According to DFT (r2SCAN), PbBi6O4(PO4)4 [P-1] has a formation energy of -1.9 eV per atom.
At the r2SCAN+rVV10 level, P2N7H12Cl [P-1] shows a formation energy of -0.5 eV per atom.
At the DFT (r2SCAN) level, MoSn2 [P6222] shows a formation energy of 0.1 eV per atom.
According to r2SCAN+rVV10, Cs2KCa2Br7 [I4/mmm] has a formation energy of -2.2 eV per atom.
According to DFT (r2SCAN), HfNb2Mo [P4/mmm] has a formation energy of 0.0 eV per atom.
According to DFT (r2SCAN), YSc2Ru [Immm] has a formation energy of -0.3 eV per atom.
At the DFT (r2SCAN) level, Fe4CoAl5 [P4/mmm] shows a formation energy of -0.3 eV per atom.
At the DFT (r2SCAN) level, Pu3V2N6 [I4/mmm] shows a formation energy of -1.5 eV per atom.
At the DFT (r2SCAN) level, FeN4 [C2/m] shows a formation energy of 0.4 eV per atom.
According to DFT (r2SCAN), Na2Ce2CrS6 [C2/m] has a formation energy of -1.7 eV per atom.
At the r2SCAN+rVV10 level, Cs2LiRuBr6 [P-3m1] shows a formation energy of -1.4 eV per atom.
At the DFT (r2SCAN) level, Ca2MgIn2 [C2/m] shows a formation energy of -0.4 eV per atom.
According to DFT (r2SCAN), RbAgF4 [I4/mcm] has a formation energy of -1.9 eV per atom.
At the r2SCAN+U level, CaCoAs2O7 [P2_1/c] shows a formation energy of -1.9 eV per atom.
According to DFT (r2SCAN), BaCd2(PO4)2 [R-3] has a formation energy of -2.4 eV per atom.
At the DFT (r2SCAN) level, Fe6Zn2Al [C2/m] shows a formation energy of 0.0 eV per atom.
According to DFT (r2SCAN), SmCuO2 [R-3m] has a formation energy of -2.5 eV per atom.
According to r2SCAN+rVV10, RbAgSrI4 [P2_1/m] has a formation energy of -1.4 eV per atom.
According to DFT (r2SCAN), Sc11Fe4In9 [Cmmm] has a formation energy of -0.4 eV per atom.
At the r2SCAN+rVV10 level, Tl3YPu2Te6 [C2/m] shows a formation energy of -1.1 eV per atom.
At the DFT (r2SCAN) level, AgCuInCl6 [C2] shows a formation energy of -1.0 eV per atom.
According to DFT (r2SCAN), Sc2Pd3Cu2 [C2/m] has a formation energy of -0.6 eV per atom.
According to DFT (r2SCAN), ScHfZn6 [Amm2] has a formation energy of -0.3 eV per atom.
According to DFT (r2SCAN), MgAg5Ga2 [I4/mmm] has a formation energy of 0.0 eV per atom.
At the r2SCAN+U level, CeNiNpO6 [P-31c] shows a formation energy of -2.8 eV per atom.
At the DFT (r2SCAN) level, Pd8Zn2Al [C2/m] shows a formation energy of -0.5 eV per atom.
According to DFT (r2SCAN), Li15(NH)7(NH2) [Pc] has a formation energy of -0.6 eV per atom.
At the DFT (r2SCAN) level, Sc2PdAl [P4/mmm] shows a formation energy of -0.7 eV per atom.
According to r2SCAN+rVV10, CsIrGe [P4/nmm] has a formation energy of -0.3 eV per atom.
At the DFT (r2SCAN) level, La3Ni2Ga3 [C2/m] shows a formation energy of -0.6 eV per atom.
At the DFT (r2SCAN) level, MgIn2S4 [Pnma] shows a formation energy of -1.0 eV per atom.
According to DFT (r2SCAN), KTlH2Cl4 [I422] has a formation energy of -1.2 eV per atom.